Simulation summary

tetragonal TiTaMn2 (P4/mmm, tetragonal) by r2SCAN -> Ti-site μ_spin magnitude (incl. SOC) 0.36 μB, Ta-site μ_spin magnitude (incl. SOC) 0.23 μB, Mn-site μ_spin magnitude (incl. SOC) 0.74 μB, net spin magnetisation including spin-orbit coupling 0.63 μB per formula unit
triclinic C21H18O7 (P1, triclinic) by r2SCAN+rVV10 -> hydrostatic pressure coefficient of the energy gap -54.5 meV/GPa, calculated band gap volume deformation potential 0.63 eV, calculated slope of the minimum direct gap vs. ln(V/V_0) 0.66 eV, bulk modulus B 11.5 GPa
tetragonal YPd4Ga8 (I4/mmm, tetragonal) by r2SCAN -> bulk modulus 120 GPa
KCuHg2Br6 (P1) by r2SCAN+rVV10 -> formation energy -0.75 eV per atom
orthorhombic Pb3ZrF10 (Cmcm, orthorhombic) by r2SCAN -> calculated density 7.42 g/cm^3
tetragonal ScHfZn2 (P4/mmm, tetragonal) by r2SCAN -> Bader volume averaged over Sc sites 12.0 Å³, Bader volume averaged over Hf sites 17.2 Å³, Bader volume averaged over Zn sites 21.4 Å³
rhombohedral Fe12GaSi3 (R-3m, rhombohedral) by r2SCAN (remark: elastically unstable) -> elastic stiffness constant C11 268 GPa, elastic stiffness constant C12 154 GPa, elastic stiffness constant C13 91.8 GPa, elastic stiffness constant C33 320 GPa, elastic stiffness constant C44 31.2 GPa, elastic stiffness constant C14 67.2 GPa
Ba3Si5 (Cmcm) by r2SCAN -> elastic stiffness constant C44 25.1 GPa, elastic stiffness constant C55 30.5 GPa, elastic stiffness constant C66 23.3 GPa
rhombohedral Ba2Mg6ZnIn (R-3m, rhombohedral) by r2SCAN -> ⟨q_Bader⟩(Ba) 1.12 e, ⟨q_Bader⟩(Mg) 0.94 e, ⟨q_Bader⟩(Zn) -3.95 e, ⟨q_Bader⟩(In) -3.92 e
rhombohedral Fe6Rh3N (R-3m, rhombohedral) by r2SCAN -> site-projected magnetic moment of Rh 0.85 μB
Ti3Ni2Au (P-3m1) by r2SCAN -> Ti 3d projected DOS at the Fermi level (states/eV per Ti atom) 0.74, Ni 3d projected DOS at the Fermi level (states/eV per Ni atom) 0.33, Au 5d projected DOS at the Fermi level (states/eV per Au atom) 0.12
monoclinic HfTi2Ni2Pd2As4 (Pm, monoclinic) by r2SCAN -> calculated band gap including spin-orbit coupling 0.00 eV